- amorphous multicomponent oxide with In, Ga and Zn cations in a mole ratio of 2:1:2, O atom (bonded to 3 In and 1 Zn; to 2 In and 2 Zn without the defect; 2.84 Å from the defect) at interstitial H (charge -1; as H on metal; nearest metals Zn at 1.7 Å, In at 1.8 Å, In at 2.4 Å, In at 3.1 Å and Zn at 3.6 Å): DFT (r2SCAN) (remark: such values missed their lab check; a learned potential made the glass; usually not the lowest form at this charge) quadrupole coupling C_Q of ¹⁷O 3.11 MHz, field-gradient asymmetry η 0.33
- InGaZnO4 (amorphous, quench rate = 3 K/ps), O atom (bonded to 3 In and 1 Ga; 3.52 Å from the defect) at interstitial H (charge -1; as a hydroxyl; nearest metals Zn at 2.4 Å, Ga at 2.5 Å, In at 2.6 Å, In at 2.7 Å and Zn at 3.0 Å): HSE06 on r²SCAN geometries (remark: such values missed their lab check; a learned potential made the glass; it may ionize in a larger cell; metals trap two of the electrons, and in HSE06 such forms are almost never as stable as charge +1; includes a lasting rearrangement of the glass) quadrupole coupling C_Q of ¹⁷O -2.90 MHz
- amorphous multicomponent oxide with In, Ga and Zn cations in a mole ratio of 3:1:1, O atom (bonded to 1 In and 2 Zn at 1.88 to 2.07 Å), quenched sample no. 2, free of defects: HSE06 on r²SCAN geometries (remark: such values missed their lab check; a learned potential made the glass; the sign means little, as η is near 1) quadrupole coupling C_Q of ¹⁷O -5.39 MHz
- amorphous In-Ga oxide (In:Ga = 2:1), O atom (bonded to 2 In and 1 Ga at 1.84 to 2.21 Å), defect-free, quenched sample 2: LAK on r²SCAN geometries (remark: such values missed their lab check; a learned potential made the glass) quadrupole coupling C_Q of ¹⁷O 5.67 MHz
- Ga2O3 with an amorphous structure, O atom (bonded to 3 Ga; 3.25 Å from the defect) at interstitial H (charge -1; as H on metal; nearest metals Ga at 1.6 Å, Ga at 2.3 Å, Ga at 2.6 Å, Ga at 2.7 Å and Ga at 3.1 Å): DFT (r2SCAN) (remark: such values missed their lab check; a learned potential made the glass; usually not the lowest form at this charge; includes a lasting rearrangement of the glass) quadrupole coupling C_Q of ¹⁷O 4.85 MHz, field-gradient asymmetry η 0.60
- amorphous In-Ga-Zn oxide (In:Ga:Zn = 3:1:2), O atom (bonded to 3 In; to 4 In without the defect; 3.44 Å from the defect) at interstitial H (charge -1; as a hydroxyl; nearest metals Zn at 2.5 Å, Ga at 2.6 Å, Zn at 2.6 Å, Zn at 2.6 Å and In at 2.7 Å): HSE06 on r²SCAN geometries (remark: such values missed their lab check; a learned potential made the glass; it may ionize in a larger cell; metals trap two of the electrons, and in HSE06 such forms are almost never as stable as charge +1; includes a lasting rearrangement of the glass; the sign means little, as η is near 1) quadrupole coupling C_Q of ¹⁷O 3.59 MHz
- amorphous multicomponent oxide with In, Ga and Zn cations in a mole ratio of 4:2:3, O atom (bonded to 1 Ga and 2 Zn; 2.89 Å from the defect) at interstitial H (charge -1; as H on metal; nearest metals In at 1.9 Å, In at 1.9 Å, Ga at 2.8 Å, Ga at 2.9 Å and In at 3.2 Å): DFT (r2SCAN) (remark: such values missed their lab check; a learned potential made the glass; usually not the lowest form at this charge; the sign means little, as η is near 1) quadrupole coupling C_Q of ¹⁷O 4.93 MHz, field-gradient asymmetry η 1
- amorphous multicomponent oxide with In, Ga and Zn cations in a mole ratio of 4:1:1, O atom (bonded to 3 In and 1 Zn; 2.82 Å from the defect) at interstitial H (charge -1; as a hydroxyl; nearest metals In at 2.4 Å, Zn at 2.5 Å, In at 2.5 Å, In at 2.8 Å and In at 2.9 Å): LAK on r²SCAN geometries (remark: such values missed their lab check; a learned potential made the glass; metals trap two of the electrons, and in HSE06 such forms are almost never as stable as charge +1; includes a lasting rearrangement of the glass) quadrupole coupling C_Q of ¹⁷O 1.93 MHz
- In2O3 with an amorphous structure, O atom (bonded to 3 In at 2.04 to 2.18 Å), quenched sample no. 1, free of defects: HSE06 on r²SCAN geometries (remark: such values missed their lab check; a learned potential made the glass) quadrupole coupling C_Q of ¹⁷O 3.70 MHz
- amorphous In-Ga oxide (In:Ga = 1:2), O atom (bonded to 1 In and 2 Ga; 2.43 Å from the defect) at interstitial H (charge -1; as a hydroxyl; nearest metals Ga at 2.3 Å, Ga at 2.5 Å, In at 2.7 Å, Ga at 2.9 Å and In at 3.1 Å): LAK on r²SCAN geometries (remark: such values missed their lab check; a learned potential made the glass; metals trap two of the electrons, and in HSE06 such forms are almost never as stable as charge +1) quadrupole coupling C_Q of ¹⁷O 4.42 MHz
- amorphous multicomponent oxide with In, Ga and Zn cations in a mole ratio of 5:1:3, O atom (bonded to 2 In, 1 Ga and 1 Zn; to 2 In and 1 Ga without the defect; 2.87 Å from the defect) at an O vacancy holding two H (charge 0; as two H on metals; the missing O was bonded to 3 In and 1 Ga; nearest metals Ga at 1.9 Å, In at 2.3 Å, In at 2.3 Å, In at 2.4 Å and In at 3.5 Å): LAK on r²SCAN geometries (remark: such values missed their lab check; a learned potential made the glass) quadrupole coupling C_Q of ¹⁷O 3.11 MHz
- amorphous gallium-zinc oxide (5:1 Ga:Zn), O atom (bonded to 3 Ga; 3.42 Å from the defect) at interstitial H (charge +1; as a hydroxyl; nearest metals Zn at 2.4 Å, Ga at 2.6 Å, Ga at 2.6 Å, Zn at 2.8 Å and Zn at 2.8 Å): DFT (r2SCAN) (remark: such values missed their lab check; a learned potential made the glass) quadrupole coupling C_Q of ¹⁷O 6.10 MHz, field-gradient asymmetry η 0.69
- amorphous In-Ga-Zn oxide (In:Ga:Zn = 1:2:1), O atom (bonded to 2 In and 2 Zn at 1.96 to 2.19 Å), defect-free, quenched sample 3: HSE06 on r²SCAN geometries (remark: such values missed their lab check; a learned potential made the glass; the sign means little, as η is near 1) quadrupole coupling C_Q of ¹⁷O 1.45 MHz
- amorphous multicomponent oxide with In, Ga and Zn cations in a mole ratio of 2:2:1, O atom (bonded to 2 In, 1 Ga and 1 Zn; 3.64 Å from the defect) at interstitial H (charge +1; as a hydroxyl; nearest metals In at 2.5 Å, In at 2.7 Å, In at 2.7 Å, In at 2.7 Å and Zn at 2.7 Å): DFT (r2SCAN) (remark: such values missed their lab check; a learned potential made the glass; includes a lasting rearrangement of the glass) quadrupole coupling C_Q of ¹⁷O -1.53 MHz, field-gradient asymmetry η 0.68
- amorphous indium-zinc oxide (1:3 In:Zn), O atom (bonded to 2 In and 2 Zn; 2.66 Å from the defect) at interstitial H (charge +1; as a hydroxyl; nearest metals Zn at 2.3 Å, In at 2.5 Å, Zn at 2.7 Å, Zn at 2.7 Å and Zn at 2.8 Å): LAK on r²SCAN geometries (remark: such values missed their lab check; a learned potential made the glass; includes a lasting rearrangement of the glass) quadrupole coupling C_Q of ¹⁷O 1.73 MHz